DFT results

We ran PBEsol on HSE06 geometries on a Be$_\text{In}$ center in bixbyite In$_{2}$O$_{3}$ (charge 0, spin 1/2, on the In site with 6 O at a mean 2.19 Å, about C1 symmetry, nucleus: In with 6 O at 2.09 to 2.21 Å, 2.18 Å from the atom with the most spin) (remark: a lower, rearranged state exists) and found that its C$_{Q}$(¹¹⁵In) is -145 MHz and its net unpaired spin inside the atomic Voronoi polyhedron is -0.007 electrons.